First-principles data

crystal	case	method	remark	ΔE_ads before reaction (negative if bound) [eV]	reaction energy relative to the separated reactants [eV]
clean Si(111)-(2×2) with adatoms	reaction SiH3CH3(g) → SiH2CH3* + H* (dissociative adsorption; SiH2CH3 goes to the Si rest atom and H to the Si adatom) at an adatom and the nearest rest atom (bare Si and bare Si), slab model with a 1.54 nm² lateral cell	rev-vdW-DF2//r2SCAN+rVV10	not checked against measurements	-0.34	-1.77